Calculated properties

| crystal | case | method | remark | reaction energy to the adsorbed products, relative to the separated reactants [eV] | reaction energy to the fully separated products, referenced to the separated reactants [eV] | desorption energy E_des of the gas-phase product [eV] |
|---|---|---|---|---|---|---|
| a-Si3N4 slab terminated by NH2 (4.3 nm⁻²) and NH (4.3 nm⁻²) | reaction NH2* + CF3C2H4SH → C3H4F3S* + NH3, 1.16 nm² cell | rev-vdW-DF2//r²SCAN+rVV10 | not checked against measurements; its edge-sharing tetrahedra may be unusually reactive; one patch of a glass that a learned potential made; the slab has a lower form | -0.86 | -0.35 | 0.51 |